Within r²SCAN on HSE06 geometries, the Sr-F pair (Sr_Zr–F_O) in monoclinic zirconium(IV) oxide (charge 0, spin 1/2, on the O site with 3 Zr at a mean 2.09 Å, about C1 symmetry, nucleus: Zr with 7 O at 1.99 to 2.37 Å, 2.12 Å from the atom with the most spin) (remark: this charge is never the stable one) is found to have a ⁹¹Zr quadrupole coupling constant CQ of -44.2 MHz and a net unpaired spin inside the atomic Voronoi polyhedron of -0.013 electrons.